Computed values

* α-cristobalite SiO2(101) with 4.9 NH2 per nm², band of the antisymmetric N-H stretch of NH2 bonded to Si (2 modes per cell) at the reacting site after the step N-H* + HfCl4 → N-HfCl3* + HCl, 1.6 nm² cell: HSE06-D3(BJ) (remark: one of several forms of this termination; the product may have lower forms) average length of the stretching bonds 1.012 Å